We ran HSE06 on r2SCAN geometries on interstitial Li in amorphous BN with sp²-hybridized bonding (Fermi energy at midgap) (remark: not checked against measurements; the glass is a bond-switching model) and found that its most stable charge state is 1 e.